Calculated properties

Within GGA-PBEsol, PtPdSi2 (Pmn21) is found to have a ΔEf of -0.69 eV/atom.
Hf3TiAu4 (Fmm2) was studied in MACE-MPA-0 (machine-learned potential), where its ΔEf equals -0.41 eV/atom.
Within r²SCAN, HfZr2NbN4 (R3m) is found to have a ΔEf of -1.73 eV/atom.
Within SevenNet-l3i5 (machine-learned potential), PdPtSe4 (C2/m) (remark: doubtful: it includes the strain energy of another functional's geometry) is found to have a ΔEf of -0.32 eV/atom.
Li2TeCl6 (P-31m) was studied in r2SCAN+D3(BJ)-ATM, where its ΔEf equals -1.37 eV/atom.
Within PET-OMat-S+D3(BJ) (machine-learned potential), Ba2Se3S (P1) is found to have a ΔEf of -1.43 eV/atom.
Zn3CdMgTe5 (Cm) was studied in PET-OMAD-S (machine-learned potential), where its ΔEf equals -0.47 eV/atom.
Within GGA-PBEsol, Ag7ZnPt (Imm2) is found to have a ΔEf of -0.04 eV/atom.
AlSr (R-3m) was studied in DFT-LDA (remark: doubtful: it includes the strain energy of another functional's geometry), where its ΔEf equals -0.17 eV/atom.
AgAu (Imma) was studied in MS-B86bl (remark: doubtful: it includes the strain energy of another functional's geometry), where its ΔEf equals -0.06 eV/atom. When Ag0.5Au0.5 (alloy, Fm-3m) is measured, the formation enthalpy is -0.95 kcal/mol (solid solution).
AlGa2B3N6 (P31m) was studied in PET-OMat-S (machine-learned potential), where its ΔEf equals -0.64 eV/atom.
NbTa5 (R-3m) was studied in r2SCAN+SOC, where its ΔEf equals 0.10 eV/atom.
Within vdW-DF, scheelite scandium vanadate (remark: doubtful: it includes the strain energy of another functional's geometry) is found to have a ΔEf of -3.10 eV/atom.
YbMgGe (Pnma) was studied in GGA-PBEsol, where its ΔEf equals -0.60 eV/atom.
Al2B2N3As (Cm) was studied in r²SCAN, where its ΔEf equals -0.65 eV/atom.
Within GAM, Al5P2AsSb2 (R3m) (remark: doubtful: it includes the strain energy of another functional's geometry) is found to have a ΔEf of 0.27 eV/atom.